Compound; Symmetry; System; Functional; Remark; Result
(101) surface of α-cristobalite SiO2 with 4.9 Q³ silanols/nm²; -; "band of the rock of CH3 bonded to Si (mixed with the antisymmetric Si-C stretch of CH3 bonded to Si; the 2nd highest in wavenumber of 3 such; 2 modes per cell) at the reacting site before the step O-SiMe3* + WF6 → O-WF5* + SiMe3F (earlier: SiMe3(NMe2) binds at O-H and loses NMe2 as HNMe2), 1.6 nm² cell"; rev-vdW-DF2; not checked against measurements; out-of-plane IR intensity per cell 0.4 km/mol
defect complex of an oxygen vacancy and an added nitrogen atom near the a-Al2O3/a-InGaZn4O7 heterointerface; -; 6.4 Å into the amorphous InGaZn4O7 from interface 1; TASK; "one site in one model; a metastable level in HSE06; the glass itself may hold the carrier; includes a wider rearrangement of the stack; the same calculation in HSE06 missed its lab check"; Fermi level above the amorphous InGaZn4O7 VBM at which charge states +3 and +2 have equal formation energy 0.65 eV
ZB InP; -; (H_i + O_P) complex, charge +1, spin 1/2, about C3v symmetry, nucleus: P with 4 In at 2.55 to 2.59 Å, 4.11 Å from the atom with the most spin, mean of 6 alike; PBEsol on HSE06 geometries; this charge is never the stable one; Voronoi atomic spin population ρ 0.011 electrons
β-Ga2O3; -; (O_i + In_Ga) complex, charge -2, on the O site with 3 Ga at 1.84 to 1.94 Å and the Ga site with 6 O at 1.94 to 2.07 Å, atom: In with 7 O at 2.12 to 2.28 Å, part of the defect; PBEsol ΔSCF on r²SCAN geometries; such values missed their lab check, which had only other elements; In 3d core-level shift with respect to In_Ga in the 0 charge state -0.87 eV
Al2SbAs; P-4m2; Mo on Al's site, an ordered alloy; r²SCAN+rVV10; the spin is unsure; "no. of unpaired e⁻ (charge +1) 2; no. of unpaired e⁻ (charge 0) 3; local magnetic moment on the Mo atom in charge state +1, within its PAW sphere 1.85 Bohr magnetons; local magnetic moment on the Mo atom in charge state 0, within its PAW sphere 2.42 Bohr magnetons"
Nb substituting for one Ni atom at a depth of 1.6 Å in Ni/Si-terminated NiSi(010); -; axes b < a < c; BEEF-vdW on rescaled rev-vdW-DF2 geometries; "the same calculation in rev-vdW-DF2 missed its lab check on pure metals; metastable, as a structure with a displaced host atom lies lower"; "energy to replace one nickel atom with niobium, using solid niobium and ferromagnetic solid nickel as reservoirs 0.74 eV; E_seg (vs. equivalent site 5.0 Å deep, negative when this site is preferred) -1.11 eV"
fluorinated wurtzite ZnO(10-10), with 11.9 F per nm²; -; ligand transfer F* + Al(NMe2)3 → NMe2* + AlF(NMe2)2, which hands NMe2 to a top Zn atom (originally bonded to 4 F and 1 O), 1.34 nm² cell; RPBE//r²SCAN+rVV10; "r2SCAN+rVV10 missed its lab check on barriers; a lower path may exist; its electronic state is in doubt; the surface is metastable, as it has a lower form"; "activation energy from the adsorbed state 1.14 eV; transition state energy with respect to the separated reactants 0.29 eV; reverse barrier from the adsorbed products 1.08 eV"
amorphous In-Ga-Zn oxide (In:Ga:Zn = 3:1:1); -; "O atom (bonded to 4 In; 3.51 Å from the defect) at an O vacancy holding one H (charge -1; as H on metal; the missing O was bonded to 4 In; nearest metals In at 2.2 Å, In at 2.3 Å, In at 2.5 Å, In at 2.6 Å and Ga at 3.5 Å)"; r²SCAN; "not checked against measurements; a learned potential made the glass; it may ionize in a larger cell; metals trap two of the electrons, and in HSE06 such forms are almost never as stable as charge +1; without the cell's charged background, about 0.2 eV higher per unit of positive charge; with the core hole its sign may differ"; "O 1s binding energy shift in the initial-state approximation, relative to the O mean in the pristine film 0.44 eV; defect-induced initial-state shift in the O 1s binding energy of the same atom 0.02 eV"
6L WSe2 stack with AbA BcB AbA CaC AbA BcB stacking; -; sites lettered from the bottom, anions in capitals; rev-vdW-DF2 with spin-orbit coupling; not checked against measurements; "electrostatic potential offset of layer 2 relative to layer 1 (averaged over each layer's atoms, layers labelled from the bottom) -40.4 mV; electrostatic potential offset of layer 3 relative to layer 2 (averaged over each layer's atoms, layers labelled from the bottom) 51.1 mV; electrostatic potential offset of layer 4 relative to layer 3 (averaged over each layer's atoms, layers labelled from the bottom) 51.6 mV; electrostatic potential offset of layer 5 relative to layer 4 (averaged over each layer's atoms, layers labelled from the bottom) -51.8 mV; electrostatic potential offset of layer 6 relative to layer 5 (averaged over each layer's atoms, layers labelled from the bottom) -61.5 mV"
Al replacing Mo at the coincidence heterointerface of the tetragonal polymorph of MoSi2, (110) face, and the N-terminated (0001) face of WC-prototype TaN; -; substituting on the most open Mo site, one solute atom per 0.71 nm², matched at 4:9 surface cells, rotated by 0.1°, TaN strained by 2.8% and 2.5%; r²SCAN; "not checked against measurements; an idealized interface, with no sites tried inside the TaN; a lower, rearranged form isn't counted; may not be fully relaxed"; bulk-to-segregation-site energy difference for the solute, substitutional in bulk MoSi2 as reference (negative = exothermic segregation) -2.66 eV
restructured bare (001) surface of monoclinic ZrO2 following uptake of 11.2 HCl per nm²; -; 1.07 nm² cell; r²SCAN+rVV10; a rebuilt layer, which a real surface needn't reach; "mean q_Bader(Zr) before modification, lifted surface Zr bonded to 5 added Cl atoms 2.61 e; mean Bader charge on the modified surface, lifted Zr bonded to 5 added Cl 2.45 e; average pre-modification Zr–O bond distance over the unbroken backbonds of lifted surface Zr coordinated to 5 added Cl 1.935 Å; Zr–O bond length following modification, averaged over the intact back bonds of raised surface Zr bonded to 5 added Cl 2.290 Å"
Ni2Si; Pnma; W on Ni's site, the lowest of the inequivalent sites; r²SCAN; -; "W Bader charge 0.45 e; local magnetic moment on W 0 Bohr magnetons; V_rel 8.0 Å³; shortest W-Si interatomic distance 2.45 Å; shortest W-Ni interatomic distance 2.62 Å"
zincblende ZnS with 50% Cd cation substitution; -; stress-free, one quasi-random Zn24Cd24S48 cell; HSE06 on r²SCAN+rVV10 geometries; not checked against measurements; "VBM relative to wurtzite, aligned at the anions -0.02 eV; CBM relative to wurtzite CBM (aligned at the anions) -0.07 eV"
H-decorated V_O near the interface of SiO2 on Si0.75Ge0.25(001) strained to match Si; -; 5.6 Å into the amorphous SiO2 from interface 1; HISS; "one site in one model; shallow levels aren't counted"; "preferred charge state in the p-type limit (Fermi level at the Si0.75Ge0.25 VBM) 1 e; q(EF = E_CBM), Si0.75Ge0.25 0.00 e"
Al2Cu; I4/mcm, no. 140; randomly placed Hf atoms on Al sites, 11.9 per 100 lattice sites, or 18% of the Al sites; GGA-PBEsol; -; "atomic RMSD from ideal lattice sites 0.25 Å; largest principal strain against the perfect crystal at equal volume, in any cell, uncertain by up to 2 points 2.0 %"
wurtzite GaN; P63mc, no. 186; (P_N + B_Ga) complex, charge +1, spin 1/2, about Cs symmetry, nucleus: Ga with 3 N at 1.92 to 1.93 Å and 1 P at 2.26 Å, 2.26 Å from the atom with the most spin; HSE; "this charge is never the stable one; the isotropic part lacks core polarization"; "smallest-magnitude principal value of the ⁶⁹Ga hyperfine tensor -34.4 MHz; ⁶⁹Ga A-tensor eigenvalue of intermediate magnitude -44.4 MHz; ⁶⁹Ga principal hyperfine coupling constant (largest in magnitude) -45.1 MHz"
acetic acid adsorbed on AlN(0001), with OH on three in four of the top Al atoms and H2O on the rest; -; coverage 1.00 per nm², intact; rev-vdW-DF2//r²SCAN+rVV10; "not checked against measurements; the slab has an unscreened polarization field; the surface is metastable, as it has a lower form; at best metastable, as a reacted form is lower in r2SCAN+rVV10"; adsorption energy (negative if bound) -0.85 eV
gas-phase ion-pair formation e⁻ + CrO2(NMe2)2 → CrO2(NMe2)⁻ + NMe2⁺ (rearranged) + e⁻; -; -; ωB97M-V//ωB97X-D3(BJ); "not checked against measurements; far from the other functionals; the double hybrid and the other functionals disagree"; thermochemical threshold at 0 K 5.70 eV
bixbyite In2O3; Ia-3; Mo on In's site next to a vacancy of In, on the In site with 6 O neighbours at a mean 2.19 Å and the In site with 6 O neighbours at a mean 2.19 Å, net spin 1 μB at charge +3 and 0 μB at charge +2; r²SCAN; "one charge is never the lowest (negative U); a lower electronic state was found; from an extrapolated curve; such values missed their lab check"; "structural relaxation energy of the q = +3 state from the atomic positions of the q = +2 state 1.08 eV; SHR in charge state +3, from the geometry of charge state +2 33"
interstitial H near the amorphous SiO2/β-Ga2O3(-201) interface; -; 5.2 Å into the β-Ga2O3 from interface 2, bonded to 1 O at charge +1, bonded to 2 Ga at charge -1; HISS; "one site in one model; its depth differs with its charge; the same calculation in HSE06 missed its lab check"; defect transition energy (+1/-1) measured upward from the top of the β-Ga2O3 valence band 4.68 eV
cubic Sc2O3; -; (V_Sc + N_O) complex, charge +1, C1 symmetry, atom: the defect's N, with 2 O and 2 Sc as neighbours; r²SCAN; -; "largest principal self-force constant with all other atoms frozen 35.3 eV/Å²; second-largest eigenvalue of the single-atom Hessian (all other atoms frozen) 23.9 eV/Å²; smallest eigenvalue of the on-site force-constant matrix with all other atoms held fixed 2.31 eV/Å²"
β-Si3N4; P63/m; vanadium (V, which isn't a vacancy) on Si's site, charge 0, spin 1/2, about Cs symmetry, nucleus: N with 2 Si at 1.72 Å and 1 V at 1.87 Å, 1.87 Å from the atom with the most spin; PBEsol on HSE06 geometries; -; "isotropic hyperfine parameter A_iso of ¹⁴N -3.88 MHz; ¹⁴N anisotropic hyperfine constant b (A∥ = a + 2b) 1.78 MHz; e²Qq/h (¹⁴N) -1.41 MHz; Voronoi atomic spin population ρ 0.031 electrons"
In_6 cluster on a 1T-SnS2 monolayer; -; unreacted with the surface; GGA-PBEsol; "the same calculation in r2SCAN+rVV10 missed its lab check; a larger cell may hold a lower, longer shape; rests on an intact structure that is metastable against reacting with the surface"; total energy difference, heaped or upright configuration minus flat-lying configuration 0.47 eV
bimolecular gas-phase O-transfer step from RhH(CO)3 + N2O to RhH(O)(CO)3 + N2; -; -; transition-state theory with Eckart tunneling on r²SCAN-D4//ωB97X-D3(BJ); "the same calculation in ωB97M-V missed its lab check on rates; part of the path wasn't followed, so the barrier may be higher; a far lower saddle may exist"; "log₁₀ of the rate coefficient in cm³ molecule⁻¹ s⁻¹ at 100 °C in the high-pressure limit -38.4; log₁₀ of the rate coefficient in cm³ molecule⁻¹ s⁻¹ at 200 °C in the high-pressure limit -32.9; log₁₀ of the rate coefficient in cm³ molecule⁻¹ s⁻¹ at 300 °C in the high-pressure limit -29.3; log₁₀ of the rate coefficient in cm³ molecule⁻¹ s⁻¹ at 400 °C in the high-pressure limit -26.7"
CCHCCCHCHCC(a) → CCCHCHCC(a) + CHC(a) on the rhodium (100) surface; -; -; rev-vdW-DF2; not checked against measurements; energy of reaction with all species adsorbed separately -0.42 eV
hexafluoroacetylacetone (enol) adsorbed on fluorinated bixbyite Y2O3(111), with 3.1 bridging F per nm²; -; coverage 0.52 per nm², reacted: split into C5HO2F6 (on Y) and H (on O), 1 O-H bond opened; RPBE-D3//r²SCAN+rVV10; "not checked against measurements; other products may be lower"; ΔE_ads, reactive, from the gas phase (exothermic < 0) -2.31 eV
a-InGaZnO (In:Ga:Zn = 4:1:1); -; Zn atom (bonded to 4 O at 1.94 to 2.05 Å), defect-free, quenched sample 7; r²SCAN with semicore states; "such values missed their lab check; a learned potential made the glass"; ⁶⁷Zn C_Q 15.9 MHz
alpha-Al2O3; -; vanadium dopant on an Al site, charge +2, no free-carrier scattering, 1e20 defects/cm³, averaged over directions; PBEsol (partly with r²SCAN force constants) + T-matrix and Boltzmann transport; "the same calculation in r2SCAN missed its lab check on dopants that give free carriers; the defect's scattering is probably a little low"; "lattice thermal conductivity κL at 200 K 51.3 W/mK; lattice thermal conductivity κL at 400 K 21.8 W/mK; lattice thermal conductivity κL at 600 K 14.5 W/mK"
hydrolytic cleavage of the germanium–oxygen bond of the GeO model compound Ge(OH)-OGeOH by H2O in an aqueous medium; -; 3 further explicit waters, in pure water, associative path; r²SCAN-D4/SMD//B3LYP-D4; this method missed its lab check; "free energy of the pre-reaction complex with respect to the isolated reactants at 25 °C 16.5 kJ/mol; free energy of intermediate 1 (adduct) at 25 °C with respect to the separated reactants -18.2 kJ/mol; free energy of the second transition state (3 hydrogen transfers) with respect to the isolated reactants at 25 °C 0.2 kJ/mol; second-intermediate free energy referenced to the free reactants (adduct, 25 °C) -12.2 kJ/mol; Gibbs energy of the third transition state relative to the separated reactants (Ge-O forms and Ge-O breaks, 25 °C) 7.5 kJ/mol; ΔGPC relative to isolated reactants (T = 25 °C) -10.5 kJ/mol"
a-InGaZnO (In:Ga:Zn = 3:1:2); -; "Zn atom (neighbours O at 2.00, 2.03, 2.07, 2.08 and 2.08 Å; nearest metal Zn at 2.95 Å; 2.66 Å from the defect) at interstitial H (charge +1; as a hydroxyl; nearest metals Zn at 2.4 Å, Zn at 2.5 Å, Zn at 2.7 Å, Zn at 2.8 Å and Ga at 3.1 Å)"; LAK on r²SCAN geometries; "such values missed their lab check; a learned potential made the glass"; "⁶⁷Zn C_Q -17.3 MHz; asymmetry parameter of the nuclear quadrupole interaction 0.68"
reaction of the HF2⁻ anion with Si(OSiH3)(OH)2–OSiH3 (model compound for SiO2) that cleaves the Si–O linkage in water; -; no further explicit waters, etchant at 1 mol/L, associative path; DLPNO-CCSD(T)/CBS//B3LYP-D4 plus ωB97M-V/SMD solvation; "this method missed its lab check; with so few waters the separated reactants lie too high, so the etchant seems too reactive"; "free energy of the pre-reaction complex with respect to the isolated reactants at 25 °C -3.9 kJ/mol; ΔG_TS1 relative to the sum of the isolated reactants (Si–F bond making, T = 25 °C) 29.4 kJ/mol; G_rel of the intermediate (adduct, 25 °C, separated reactants as reference) 15.2 kJ/mol; G_rel of transition state 2 (H transfer and Si–O bond rupture, 25 °C, zero at the isolated reactants) 34.8 kJ/mol; ΔGPC relative to isolated reactants (T = 25 °C) 2.3 kJ/mol"
reactant complex of the gas-phase ligand exchange Cu(acac)2 + SiH(CH3)3 → CuH(acac) + Si(CH3)3(OC(CH3)(CHC(CH3)(O))); -; "doublet; acac: acetylacetonate"; ωB97M-V//ωB97X-D3(BJ); not checked against measurements; enthalpy minus the summed enthalpies of the isolated reactants, all at 298 K -24.8 kJ/mol